Formula & Symmetry & System & Method & Remark & Result & measured \\
\hline
indium monosulfide & - & 2D form & r2SCAN+D3(BJ) & - & calculated min. direct gap 2.384 eV & - \\
Mn6Zn2CN & P4/mmm, No. 123 & - & DFT (PBEsol) & - & magnetization M 0.96 Bohr magnetons per atom & - \\
lead iodide & - & 2D form, two layers, parallel, I over Pb & revPBE+D3 & - & electron affinity (EA) 3.73 eV & - \\
alpha-molybdenum disilicide & - & - & DFT (PBE) & - & ΔHf -0.49 eV/atom & formation enthalpy -31.48 kcal/mol, or -0.455 eV/atom (298 K) \\
Nb2TiMoN4 & P-3m1, No. 164 & 2 + 2 superlattice & DFT (PBE) & - & D_calc 7.668 g/cm3; average nearest-neighbor distance 2.184 Å; lattice parameter along the a axis 2.915 Å; cell length c 22.70 Å; mean Mo–neighbor distance (6 nearest neighbors) 2.194 Å; mean Ti–neighbor distance (6 nearest neighbors) 2.147 Å & - \\
MgZnSe2 & Pca21, No. 29 & 2 + 2 superlattice & BLYP+D3 & - & cell volume per atom 24.8 A^3/atom & - \\
cubic perovskite lanthanum scandate & - & - & r2SCAN meta-GGA & - & reciprocal of the direction-averaged inverse hole effective mass 0.753 m0 & - \\
In3Ga3P5As & Cm, No. 8 & 2 + 2 superlattice & DFT (PBEsol) & - & calculated bandgap 0.54 eV & - \\
TaW2 & Fmmm, No. 69 & - & DFT (PBEsol) & - & DOS within ~0.4 eV of EF 0.477 states/eV per atom & - \\
Cs2Sn2IBrCl4 & P4/mmm & 1 + 1 superlattice & RPBE & - & me* 0.12 m0 & - \\
Mg3In3Si2 & Pm & - & DFT (PBEsol) & doubtful: it includes the strain energy of another functional's geometry & ΔHf 0.07 eV/atom & - \\
FeCoPt & I4mm, No. 107 & - & MACE-MPA-0 (machine-learned potential) & - & B0 197 GPa & - \\
AgPd & P3m1, No. 156 & 4 + 4 superlattice & EAM (force field) & - & cell volume per atom 15.9 A^3/atom & - \\
Ga4N2PAs & Pm, No. 6 & - & PW91 & - & DOS within ~0.4 eV of EF 0.107 states/eV per atom & - \\
TaAsP & Pmmn & 2 + 2 superlattice & DFT (PBE) & - & cell volume per atom 15.7 A^3/atom & - \\
MoNiCuIr & Pmmm, No. 47 & - & DFT (PBE) & - & cell volume per atom 13.3 A^3/atom & - \\